{"formula": "hexagonal TaN (tantalum nitride)", "sg": "#187", "case": "substitutional palladium impurity at the nitrogen site", "xc": "optB86b-vdW on r2SCAN geometries", "remark": "not checked against measurements", "E_sol(Pd) vs. bulk Pd and N₂ [eV]": 9.97}
{"formula": "an extra Ca atom in hydrogenated amorphous silicon, with 10% H", "case": "charge 0, mean over cells' lowest sites", "xc": "DD-PBE0 on r2SCAN geometries", "remark": "not checked against measurements; a learned potential made the glass; the glass settled further in some cells", "E_sol vs. isolated Ca atom [eV]": -3.28}
{"formula": "hexagonal V₂AlC (vanadium aluminum carbide)", "sg": "#194", "case": "Cl at a vacancy trap on the V sublattice, Cl next to 3 V, one Al atom moved from its own site to a site of V, including the vacancy's formation, Cl taken from Cl2 gas, removed V referred to the pure element", "xc": "PBEsol on rescaled r2SCAN geometries", "remark": "not checked against measurements", "E_sol (no ZPE) [eV]": 3.04, "ΔE_sol (with r2SCAN ZPE correction) [eV]": 3.07}
{"formula": "an extra Zn atom in amorphous Na2Si2O5", "case": "charge +2, Fermi level at mid-gap, mean over cells' lowest sites", "xc": "HSE06 on r2SCAN geometries", "remark": "not checked against measurements; a learned potential made the glass", "E_sol vs. isolated Zn atom [eV]": -1.58}
{"formula": "orthorhombic Ni₂Si (dinickel silicide)", "sg": "#62", "case": "substitutional lanthanum impurity at the nickel site, the lowest of the inequivalent sites, rich limits set by the pure elements or spontaneous vacancies, ignoring other compounds", "xc": "optB86b-vdW on r2SCAN geometries", "remark": "not checked against measurements", "solution energy of La under Ni-rich conditions, relative to bulk La [eV]": 3.96, "solution energy of La under Si-rich conditions, relative to bulk La [eV]": 3.15}
{"formula": "orthorhombic RhSi (rhodium silicide)", "sg": "#62", "case": "substitutional tin impurity at the silicon site, rich limits set by the pure elements or spontaneous vacancies, ignoring other compounds", "xc": "RPBE on r2SCAN geometries", "remark": "not checked against measurements", "solution energy of Sn under Rh-rich conditions, relative to bulk Sn [eV]": -0.17, "solution energy of Sn under Si-rich conditions, relative to bulk Sn [eV]": 1.41}
{"formula": "Ni atom inserted into amorphous Zn₂SiO₄", "case": "charge -1, Fermi level at mid-gap, mean over cells' lowest sites", "xc": "PBEsol on r2SCAN geometries", "remark": "not checked against measurements; a learned potential made the glass", "incorporation energy with respect to bulk Ni [eV]": 3.15, "E_sol vs. isolated Ni atom [eV]": -2.31}
{"formula": "Ni atom inserted into amorphous Ga₂O₃", "case": "charge +3, Fermi level at mid-gap, mean over cells' lowest sites", "xc": "DD-PBE0 on r2SCAN geometries", "remark": "not checked against measurements; a learned potential made the glass", "E_sol vs. isolated Ni atom [eV]": -4.25}
{"formula": "RuSi", "sg": "Pm-3m", "case": "Cd on Si's site", "xc": "PBEsol on r2SCAN geometries", "remark": "not checked against measurements; may not be converged with the cell's size", "dissolution energy of Cd with elemental bulk Cd and Si as reference states [eV]": 2.22}
{"formula": "K atom inserted into amorphous Ru₅₀Ti₅₀", "case": "relaxed from the largest voids, mean over sites", "xc": "RPBE on r2SCAN geometries", "remark": "not checked against measurements; a learned potential made the glass; the glass settled further at some sites", "incorporation energy with respect to bulk K [eV]": 4.27, "transition-state solution energy for the easiest hop, relative to bulk potassium [eV]": 5.21}
{"formula": "hexagonal AlTi₂C", "sg": "#194", "case": "substitutional palladium impurity at the carbon site", "xc": "PBEsol on r2SCAN geometries", "remark": "not checked against measurements", "Pd impurity formation energy, referenced to bulk Pd and diamond [eV]": 5.74}
{"formula": "hexagonal Ta₅N₆", "sg": "#193", "case": "substitutional cobalt impurity at the nitrogen site", "xc": "optB86b-vdW on r2SCAN geometries", "remark": "not checked against measurements", "E_sol(Co) vs. bulk Co and N₂ [eV]": 3.42}